First-principles data

Task: estimate the DFT (LDA) result for Mg4PbCaS6O24 (space group P-3, #147) (remark: doubtful: it includes the strain energy of another functional's geometry).
Answer: ΔH_mix relative to CaMg2S3O12 (P63/m) and PbMg2S3O12 (P63/m) -2.533 meV per atom